First-principles data

[r2SCAN] YScCu2Ga2(11-20) surface (P-3m1), 4.2 Å film: E_vac − E_F = 3.93 eV
[PBEsol] MoMn2Al (P4/mmm), (110) surface, 4.2 Å film (remark: doubtful): E_vac − E_F = 4.76 eV
[PBEsol] Ta6Al7, film with its surfaces parallel to the (10-11) planes, about 13 Å thick, with Ge for the outermost Al: E_vac − E_F = 4.00 eV
[HSEsol] BaVS3 (Cmc21), (010) surface, 11.4 Å film (remark: doubtful: this k-mesh is coarse for a metal): E_vac − E_F = 3.94 eV
[PBEsol] CuI2Br (P21/m), (010) surface, 11.9 Å film (remark: doubtful: a missing or small moment may come from starting with too little spin, or none): E_vac − E_F = 6.34 eV
[LDA] TiIrAu, film with its surfaces parallel to the (100) planes, about 13 Å thick (on the ordered crystal's own axes), with Ag for the outermost Au: E_vac − E_F = 4.59 eV
[HSE06] Zr2Ag3 (P4/nmm), (100) surface, 7.0 Å film: E_vac − E_F = 3.57 eV
[PBEsol] Hf2Ni2Au (P4/mbm), (100) surface, 3.5 Å film: E_vac − E_F = 4.03 eV